Calculated properties

r²SCAN gives KBa7Sc4Nb4O24(210) surface in #215 a surface energy σ of 1.33 J/m2.
r²SCAN gives palladium zinc silicide (Pd9Zn9Si2) in #10 a D_calc of 9.38 g/cm3, an E_hull (compound itself excluded from the hull) of 57 meV per atom, an atomisation energy per atom of 3.45 eV per atom and a total density of states (TDOS) at EF of 0.23 per eV per atom.